DFT results

antiperovskite Ba3SnO (Pm-3m) by r2SCAN + SOC (remark: The undoped crystal's own electrons and holes change the coefficient by 10 μV/K or more up to 10¹⁹ per cm³ at 300 K, up to 10²⁰ at 600 K and up to 10²⁰ at 900 K, and the second set's often at heavier doping and lower temperature too. Those values hang on the overlap, and on giving electrons and holes the same relaxation time. r2SCAN can close a real gap. HSE06 gives these bands a gap of 0.04 eV) -> undoped carriers of each sign (300 K) 8e+18 per cm³, undoped carriers of each sign (600 K) 2.7e+19 per cm³, undoped carriers of each sign (900 K) 6.1e+19 per cm³
ordered Sn₀.₅Ge₀.₅Te (R3m, No. 160) by r2SCAN + SOC (remark: The undoped crystal's own electrons and holes change the coefficient by 10 μV/K or more up to 10¹⁹ per cm³ at 300 K, up to 10²⁰ at 600 K and up to 10²⁰ at 900 K, and the second set's often at heavier doping and lower temperature too. Those values, of which some even have their sign reversed, hang on the overlap, and on giving electrons and holes the same relaxation time. r2SCAN can close a real gap. HSE06 gives these bands a gap of 0.05 eV) -> undoped carriers of each sign (300 K) 1.9e+19 per cm³, undoped carriers of each sign (600 K) 4.4e+19 per cm³, undoped carriers of each sign (900 K) 8.3e+19 per cm³
B4 Ir4 Y1 (P4₂/n, No. 86) by r2SCAN + SOC (remark: The undoped crystal's own electrons and holes change the coefficient by 10 μV/K or more up to 10²¹ per cm³ at 300 K, up to 10²¹ at 600 K and up to 10²¹ at 900 K, and the second set's often at heavier doping and lower temperature too. Those values hang on the overlap, and on giving electrons and holes the same relaxation time. r2SCAN can close a real gap. HSE06 gives these bands no gap) -> undoped carriers of each sign (300 K) 3.4e+21 per cm³, undoped carriers of each sign (600 K) 3.4e+21 per cm³, undoped carriers of each sign (900 K) 3.4e+21 per cm³
As1 Au1 O6 Te1 (P-31c, No. 163) by r2SCAN + SOC (remark: The undoped crystal's own electrons and holes change the coefficient by 10 μV/K or more up to 10²¹ per cm³ at 300 K, up to 10²¹ at 600 K and up to 10²¹ at 900 K, and the second set's often at heavier doping and lower temperature too. Those values, of which some even have their sign reversed, hang on the overlap, and on giving electrons and holes the same relaxation time. r2SCAN can close a real gap) -> undoped carriers of each sign (300 K) 2.3e+20 per cm³, undoped carriers of each sign (600 K) 3.2e+20 per cm³, undoped carriers of each sign (900 K) 4.1e+20 per cm³
Ag5VS4F2 (Amm2) by HSE06 + SOC -> undoped carriers of each sign (600 K) 4.2e+15 per cm³, undoped carriers of each sign (900 K) 3e+17 per cm³
Cu1 F1 S2 (C222₁, No. 20) by HSE06 + SOC -> undoped carriers of each sign (300 K) 5.3e+20 per cm³, undoped carriers of each sign (600 K) 5.5e+20 per cm³, undoped carriers of each sign (900 K) 5.9e+20 per cm³
Mg3 O11 Ta6 (P-3m1, No. 164) by HSE06 + SOC -> undoped carriers of each sign (600 K) 3.2e+15 per cm³, undoped carriers of each sign (900 K) 2.8e+17 per cm³
Cu2 Ga1 In1 S4 (I-4, No. 82) by HSE06 + SOC -> undoped carriers of each sign (900 K) 1.5e+15 per cm³
rock salt TiC (Fm-3m, No. 225) by HSE06 + SOC -> undoped carriers of each sign (300 K) 1.9e+21 per cm³, undoped carriers of each sign (600 K) 1.9e+21 per cm³, undoped carriers of each sign (900 K) 1.9e+21 per cm³
As4 Si1 Sn1 Zn2 (I-42m, No. 121) by r2SCAN + SOC (remark: The undoped crystal's own electrons and holes change the coefficient by 10 μV/K or more up to 10¹⁹ per cm³ at 600 K and up to 10¹⁹ at 900 K, and the second set's often at heavier doping and lower temperature too. Those values, of which some even have their sign reversed, hang on the gap, and on giving electrons and holes the same relaxation time. r2SCAN usually makes a gap too narrow. HSE06 gives these bands a gap of 0.69 eV) -> undoped carriers of each sign (300 K) 1.3e+16 per cm³, undoped carriers of each sign (600 K) 9.3e+17 per cm³, undoped carriers of each sign (900 K) 5.6e+18 per cm³
Ca1 F4 Pd1 (I4/mcm, No. 140) by r2SCAN + SOC (remark: The undoped crystal's own electrons and holes change the coefficient by 10 μV/K or more up to 10¹⁹ per cm³ at 900 K, and the second set's often at heavier doping and lower temperature too. Those values, of which some even have their sign reversed, hang on the gap, and on giving electrons and holes the same relaxation time. r2SCAN usually makes a gap too narrow. HSE06 gives these bands a gap of 3.42 eV; The holes are so heavy that they may hop rather than move in bands, which the calculation assumes) -> undoped carriers of each sign (900 K) 3.1e+17 per cm³
Ag2 Si2 Sr1 (I4/mmm, No. 139) by r2SCAN + SOC (remark: The undoped crystal's own electrons and holes change the coefficient by 10 μV/K or more up to 10²⁰ per cm³ at 300 K, up to 10²¹ at 600 K and up to 10²¹ at 900 K, and the second set's often at heavier doping and lower temperature too. Those values hang on the overlap, and on giving electrons and holes the same relaxation time. r2SCAN can close a real gap) -> undoped carriers of each sign (300 K) 6.6e+21 per cm³, undoped carriers of each sign (600 K) 6.6e+21 per cm³, undoped carriers of each sign (900 K) 6.6e+21 per cm³
CuGaSeS (I212121) by r2SCAN + SOC (remark: The undoped crystal's own electrons and holes change the coefficient by 10 μV/K or more up to 10¹⁸ per cm³ at 900 K, and the second set's often at heavier doping and lower temperature too. Those values hang on the gap, and on giving electrons and holes the same relaxation time. r2SCAN usually makes a gap too narrow. HSE06 gives these bands a gap of 1.72 eV) -> undoped carriers of each sign (600 K) 3.2e+15 per cm³, undoped carriers of each sign (900 K) 1.4e+17 per cm³
ordered Ga₀.₂₅Al₀.₇₅Sb (P-43m, No. 215) by HSE06 + SOC -> undoped carriers of each sign (600 K) 2e+15 per cm³, undoped carriers of each sign (900 K) 7.6e+16 per cm³
Bi1 O4 Y1 (P2₁/c, No. 14) by r2SCAN + SOC (remark: The undoped crystal's own electrons and holes change the coefficient by 10 μV/K or more up to 10¹⁸ per cm³ at 900 K, and the second set's often at heavier doping and lower temperature too. Those values hang on the gap, and on giving electrons and holes the same relaxation time. r2SCAN usually makes a gap too narrow. HSE06 gives these bands a gap of 2.29 eV; The holes are so heavy that they may hop rather than move in bands, which the calculation assumes) -> undoped carriers of each sign (900 K) 4.1e+16 per cm³
B6 Ba1 (Pm-3m, No. 221) by HSE06 + SOC -> undoped carriers of each sign (300 K) 7.8e+15 per cm³, undoped carriers of each sign (600 K) 1.1e+18 per cm³, undoped carriers of each sign (900 K) 7.7e+18 per cm³
Ag2 Se3 Si1 (Cc, No. 9) by r2SCAN + SOC -> undoped carriers of each sign (900 K) 9.1e+15 per cm³
Al1 Cu2 In1 S2 Se2 (C2, No. 5) by HSE06 + SOC -> undoped carriers of each sign (900 K) 1.2e+15 per cm³
Ba2 Bi1 P1 Zn1 (P2₁/m, No. 11) by r2SCAN + SOC (remark: The undoped crystal's own electrons and holes change the coefficient by 10 μV/K or more up to 10¹⁸ per cm³ at 600 K and up to 10¹⁹ at 900 K, and the second set's often at heavier doping and lower temperature too. Those values hang on the gap, and on giving electrons and holes the same relaxation time. r2SCAN usually makes a gap too narrow. HSE06 gives these bands a gap of 0.64 eV) -> undoped carriers of each sign (300 K) 4.5e+15 per cm³, undoped carriers of each sign (600 K) 9.1e+17 per cm³, undoped carriers of each sign (900 K) 7.5e+18 per cm³
Ag3 S1 Se3 V1 (R3m, No. 160) by HSE06 + SOC -> undoped carriers of each sign (900 K) 4.2e+16 per cm³
C2H6Ag2N12 (C2/c) by HSE06 + SOC (remark: The electrons are so heavy that they may hop rather than move in bands, which the calculation assumes) -> undoped carriers of each sign (900 K) 1.7e+16 per cm³
C1 Hf2 Tl1 (P6₃/mmc, No. 194) by r2SCAN + SOC (remark: The undoped crystal's own electrons and holes change the coefficient by 10 μV/K or more up to 10²¹ per cm³ at 300 K, up to 10²¹ at 600 K and up to 10²¹ at 900 K, and the second set's often at heavier doping and lower temperature too. Those values hang on the overlap, and on giving electrons and holes the same relaxation time. r2SCAN can close a real gap. HSE06 gives these bands no gap) -> undoped carriers of each sign (300 K) 8.1e+21 per cm³, undoped carriers of each sign (600 K) 8.1e+21 per cm³, undoped carriers of each sign (900 K) 8.1e+21 per cm³
Bi1 Sb1 Te3 (R3m, No. 160) by HSE06 + SOC -> undoped carriers of each sign (300 K) 1.3e+18 per cm³, undoped carriers of each sign (600 K) 1e+19 per cm³, undoped carriers of each sign (900 K) 3e+19 per cm³
Al1 Rb6 Sb3 (P2₁/m, No. 11) by HSE06 + SOC -> undoped carriers of each sign (600 K) 6.9e+15 per cm³, undoped carriers of each sign (900 K) 2.6e+17 per cm³
F1 H1 Hg1 O1 (P2₁2₁2₁, No. 19) by r2SCAN + SOC -> undoped carriers of each sign (900 K) 7e+15 per cm³
Cs2P3 (Fmmm) by r2SCAN + SOC (remark: The undoped crystal's own electrons and holes change the coefficient by 10 μV/K or more up to 10¹⁸ per cm³ at 900 K, and the second set's often at heavier doping and lower temperature too. Those values hang on the gap, and on giving electrons and holes the same relaxation time. r2SCAN usually makes a gap too narrow. HSE06 gives these bands a gap of 1.37 eV) -> undoped carriers of each sign (600 K) 3.3e+15 per cm³, undoped carriers of each sign (900 K) 2.4e+17 per cm³
Ta2PdS6 (C2/m) by r2SCAN + SOC (remark: The undoped crystal's own electrons and holes change the coefficient by 10 μV/K or more up to 10²⁰ per cm³ at 300 K, up to 10²⁰ at 600 K and up to 10²⁰ at 900 K, and the second set's often at heavier doping and lower temperature too. Those values, of which some even have their sign reversed, hang on the overlap, and on giving electrons and holes the same relaxation time. r2SCAN can close a real gap. HSE06 gives these bands a gap of 0.32 eV) -> undoped carriers of each sign (300 K) 6e+19 per cm³, undoped carriers of each sign (600 K) 1.2e+20 per cm³, undoped carriers of each sign (900 K) 1.9e+20 per cm³
As2 Cd1 Sr2 (Cmc2₁, No. 36) by HSE06 + SOC -> undoped carriers of each sign (600 K) 1.2e+14 per cm³, undoped carriers of each sign (900 K) 1.2e+16 per cm³
monoclinic AgO by r2SCAN + SOC (remark: The undoped crystal's own electrons and holes change the coefficient by 10 μV/K or more up to 10¹⁹ per cm³ at 300 K, up to 10²⁰ at 600 K and up to 10²¹ at 900 K, and the second set's often at heavier doping and lower temperature too. Those values, of which some even have their sign reversed, hang on the gap, and on giving electrons and holes the same relaxation time. r2SCAN usually makes a gap too narrow. HSE06 gives these bands a gap of 0.84 eV) -> undoped carriers of each sign (300 K) 4.2e+18 per cm³, undoped carriers of each sign (600 K) 6.5e+19 per cm³, undoped carriers of each sign (900 K) 2.1e+20 per cm³
Be2Sn2AsP3 (C2) by HSE06 + SOC -> undoped carriers of each sign (900 K) 7.6e+15 per cm³
Ga1 Li1 Mg2 (Fm-3m, No. 225) by r2SCAN + SOC (remark: The undoped crystal's own electrons and holes change the coefficient by 10 μV/K or more up to 10²¹ per cm³ at 300 K, up to 10²¹ at 600 K and up to 10²¹ at 900 K, and the second set's often at heavier doping and lower temperature too. Those values, of which some even have their sign reversed, hang on the overlap, and on giving electrons and holes the same relaxation time. r2SCAN can close a real gap. HSE06 gives these bands no gap) -> undoped carriers of each sign (300 K) 1.4e+21 per cm³, undoped carriers of each sign (600 K) 1.4e+21 per cm³, undoped carriers of each sign (900 K) 1.5e+21 per cm³
Ge2 W1 (I4/mmm, No. 139) by r2SCAN + SOC (remark: The undoped crystal's own electrons and holes change the coefficient by 10 μV/K or more up to 10²¹ per cm³ at 300 K, up to 10²¹ at 600 K and up to 10²¹ at 900 K, and the second set's often at heavier doping and lower temperature too. Those values, of which some even have their sign reversed, hang on the overlap, and on giving electrons and holes the same relaxation time. HSE06 gives these bands no gap) -> undoped carriers of each sign (300 K) 1.1e+21 per cm³, undoped carriers of each sign (600 K) 1.2e+21 per cm³, undoped carriers of each sign (900 K) 1.4e+21 per cm³